First-principles data

CdInAlO$_{4}$ (space group R3m, no. 160) ((0001) biaxial strain, ε = +1.5%) was studied in PBEsol, where its lattice constant a equals 3.370 Å, its lattice constant c equals 26.64 Å, its density equals 6.048 g/cm³, its mean distance to the nearest neighbour equals 2.000 Å, its shortest distance from In to its first shell of neighbours equals 2.186 Å and its longest distance from In to its first shell of neighbours equals 2.225 Å.

Within PW91, Sc3AlN4 (space group Cmmm) (remark: doubtful) is found to have a mean electron mass of 0.23 electron masses.